Computed values

Formula & Case & Functional & Remark & Size of the quadrupole coupling C_Q of ⁷¹Ga (mean over 6 sites where that is Ga) [MHz] & Size of the quadrupole coupling C_Q of ⁷¹Ga (lowest of 6 sites where that is Ga) [MHz] & Size of the quadrupole coupling C_Q of ⁷¹Ga (highest of 6 sites where that is Ga) [MHz] & Scatter (1σ) of the size of the quadrupole coupling C_Q of ⁷¹Ga (over 6 sites where that is Ga) [MHz] \\
\hline
amorphous InGaZnO4 (cooled at 3 K/ps) & metal atom (of those within 4 Å) whose 1s level changes most at an O vacancy (charge +2) & HSE06 on r2SCAN geometries & such values missed their lab check; a learned potential made the glass; some sites aren't minima in HSE06; some sites include a lasting rearrangement of the glass & 37.4 & 11.1 & 68.4 & 24.4 \\